Calculated properties

Task: estimate the PET-OMAD-S (machine-learned potential) result for a neutral Ge interstitial in Sn3Ge3Si4 [Cm] (30-atom cell, from the pure elements).
Answer: energy of formation 2.5 eV